wurtzite CoO(0001) with 5.7 bridging OH per nm² (a model of cobalt's native oxide) versus amorphous SiO2 with 4.1 OH per nm², initial uptake of MoCl5 after the inhibitor acetylacetone (enol) (100 Pa; a layer with a one-molecule gap in each cell wherever it stays), precursor at 10 Pa
functional: transition-state theory on rev-vdW-DF2//r²SCAN+rVV10 (no better than guessing on published processes)
remark: this method missed its lab check on sticking probabilities; first steps on ideal surfaces, not a film's selectivity; one patch of a glass that a learned potential made; the slab has a lower form; this approach missed its lab check on selectivity; this method nearly closes the oxide's gap; uptake on SiO2 may be too low; uptake on oxidised Co may be too high
log₁₀ of the uptake-rate ratio of oxidized Co to SiO₂ at 250 °C: 2.0